Simulation summary

We ran r2SCAN+rVV10 on the band of the bend of CH bonded to two C and O (mixed with the umbrella of CH3 bonded to C; 2 modes per cell) at the reacting site after the step O-SiMe3* + AlMe2(OiPr) → O-AlMe(OiPr)* + SiMe4 (earlier: SiMe3(NMe2) binds at O-H and loses NMe2 as HNMe2) on α-cristobalite SiO2(101) with 4.9 single silanols per nm² (1.6 nm² cell) (remark: such values missed their lab check in r2SCAN+rVV10; the product may have lower forms) and found that its harmonic wavenumber of the band's lowest mode is 1350 cm-1, its harmonic wavenumber of the band's highest mode is 1378 cm-1, its harmonic wavenumber (as seen by a field normal to the surface) is 1369 cm-1 and its harmonic wavenumber (as seen by a field parallel to the surface) is 1374 cm-1.